| crystal | case | method | log10 of the backward rate constant in s⁻¹ (300 °C, per site at unit coverages) | log10 of the reaction probability per collision from the gas (300 °C) |
|---|---|---|---|---|
| SiH2I2* → SiH2I* + I* on Si-precovered Co/Si-terminated CoSi(100) (13.7 Si/nm²) | slab cell with a surface area of 1.17 nm² | harmonic transition-state theory on RPBE//rev-vdW-DF2 | -5.5 | -11.8 |